Computed values

## Rb3Sc3Te4Se2 (C2/m)
vdW-DF3-opt1 results
remark: doubtful: it includes the strain energy of another functional's geometry
formation energy referenced to the R-3m phases of RbScTe2 and RbScSe2: 14.21 meV per atom